Q: What does GGA-PBEsol give for Sn2Si3C4Ge [P3m1] (+1% uniaxial strain along [11-20]) (remark: without LO-TO splitting)?
A: The ω_max(Γ) is 799 cm^-1.

Task: estimate the r²SCAN result for GeSn2SiO8 [Cmm2].
Answer: polycrystalline transverse sound velocity 4.535 km s⁻¹ and Θ_D (elastic) 691.3 K

Q: What does GW (G₀W₀@r2SCAN) give for ordered Ba₀.₂₅Sr₀.₇₅AgSb [C2/m]?
A: The computed min. direct gap is 0.610 eV.

Q: What does GGA-PBEsol give for InHfTaC [P6̄m2]?
A: The elastic modulus C33 is 278.9 GPa, the elastic modulus C44 is 109.4 GPa, the Poisson's ratio (Voigt–Reuss–Hill average) is 0.243, the polycrystalline longitudinal sound velocity is 4.946 km s⁻¹, the polycrystalline transverse sound velocity is 2.882 km s⁻¹ and the Θ_D (elastic) is 377.2 K.

Task: estimate the optB88-vdW result for Cu₃SbS₄ [P4̄3m].
Answer: bulk modulus B_0 67 GPa

Q: What does r²SCAN give for ScLuSe₂ [R3m] (remark: doubtful)?
A: The ω_p (basal plane) is 2.137 eV.

Q: What does r2SCAN+SOC give for B2 ZrCo [Pm3̄m] (remark: not the ground state)?
A: The magnetic moment per atom is 0.50 μ_B/atom.

Q: What does GW (G₀W₀@r2SCAN) give for Cd₃Mg₃Se₂Te₄ [P3m1]?
A: The computed min. direct gap is 2.050 eV.